{"formula": "SnS-type SnTe monolayer", "case": "εxx = εyy = -1%, geometry optimized from a polar structure", "xc": "PBEsol", "remark": "not checked against measurements; it has no polar well", "lattice constant along the armchair direction [Å]": 4.428, "a_zigzag [Å]": 4.428, "out-of-plane distance Δz between the two surface atomic planes [Å]": 3.18, "polar displacement of the metal atoms along the armchair direction [Å]": 0.000, "2D stress σ along the armchair direction (σ > 0 for tension) [N/m]": -0.80, "2D normal stress along the zigzag axis (tension positive, compression negative) [N/m]": -0.80}
{"formula": "an SnS-type monolayer of SnSe", "case": "relaxed from a polar start", "xc": "LDA", "remark": "not checked against measurements; it has no polar well", "lattice constant along the armchair direction [Å]": 4.197, "a_zigzag [Å]": 4.198, "out-of-plane distance Δz between the two surface atomic planes [Å]": 2.70, "polar displacement of the metal atoms along the armchair direction [Å]": 0.003}
{"formula": "SnS-type GeS monolayer", "case": "εxx = εyy = -1%, geometry optimized from a polar structure", "xc": "LDA", "remark": "not checked against measurements", "lattice constant along the armchair direction [Å]": 3.925, "a_zigzag [Å]": 3.678, "out-of-plane distance Δz between the two surface atomic planes [Å]": 2.41, "polar displacement of the metal atoms along the armchair direction [Å]": 0.291, "in-plane P_2D [pC/m]": 349, "effective charge from the dipole moment per metal atom divided by its polar displacement [e]": 5.4}
{"formula": "SnS-type phase of monolayer SnS", "case": "armchair lattice constant changed by +4%, zigzag unchanged, internal coordinates relaxed from a polar input structure", "xc": "r²SCAN", "remark": "not checked against measurements", "lattice constant along the armchair direction [Å]": 4.664, "a_zigzag [Å]": 3.946, "out-of-plane distance Δz between the two surface atomic planes [Å]": 2.91, "polar displacement of the metal atoms along the armchair direction [Å]": 0.609, "in-plane P_2D [pC/m]": 419, "effective charge from the dipole moment per metal atom divided by its polar displacement [e]": 4.0}